According to DFT (r2SCAN), As1 Li1 N1 Pa1 in P4/nmm, no. 129 has a formation energy of -1.5 eV/atom.